Computed values

PET-MAD-S 1.6 (machine-learned potential) run on Rh1 Ta5 (space group Cmmm) finished: formation energy = -0.18 eV/atom
r2SCAN+SOC run on Br4 Cl2 Rb5 Tl1 (space group Cm) (remark: doubtful: it includes the strain energy of another functional's geometry) finished: formation energy = -1.94 eV/atom
rev-vdW-DF2 run on Bi5 S5 Sb1 Te4 (space group Cm) finished: formation energy = -0.32 eV/atom
GGA-PBEsol run on Al1 O2 Rb1 (space group I-42d) finished: formation energy = -2.57 eV/atom
r2SCAN+SOC run on ordered Sc2Te0.75Se0.25 (space group Amm2) (remark: doubtful: it includes the strain energy of another functional's geometry) finished: formation energy = -0.92 eV/atom
r2SCAN meta-GGA run on Cd2 Mg2 Se5 Te3 Zn4 (space group Pm) finished: formation energy = -0.81 eV/atom
GGA-PBEsol run on Nb2 Pt1 (space group I4/mcm) finished: formation energy = -0.40 eV/atom
PET-OMAD-S (machine-learned potential) run on Ag1 Au1 Ga1 Sc1 (space group F-43m) finished: formation energy = -0.50 eV/atom